| formula | space group | method | colour parameter L* | a* | b* | colour coordinate C* (CIELAB) |
|---|---|---|---|---|---|---|
| AgAuIn2Se4 | I-42m, #121 | r²SCAN+rVV10 | 57 | 3 | 0.00 | 3 |
| AgGa4Sn | C2/m, #12 | r2SCAN | 91 | 1 | 0.00 | 1 |
| Pd6AlSe2 | I4mm | r2SCAN | 84 | 0.00 | 4 | 4 |
| La2RhAs2 | P63/mmc | r²SCAN+rVV10 | 67 | 0.00 | 6 | 6 |
| Sr2AuSi | Amm2, #38 | r2SCAN | 72 | -3 | 16 | 16 |
| SrLaZn2 | P4/mmm, #123 | r2SCAN | 83 | -4 | 2 | 4 |
| BaCaAu2Ga2 | P-3m1 | r2SCAN | 84 | -7 | 2 | 7 |
| Sc6SnGe2Te3 | C2/m | r2SCAN | 70 | 4 | -1 | 4 |
| LaPd6As4 | P-6m2, #187 | r2SCAN | 72 | 5 | 1 | 5 |
| MgPt7Sb2 | I4/mmm, #139 | r2SCAN | 84 | 2 | 2 | 3 |
| La3Zn4Sn4 | C2/m | r2SCAN | 77 | 1 | -2 | 2 |
| Sc2N | P63mc | r2SCAN | 63 | 1 | 7 | 7 |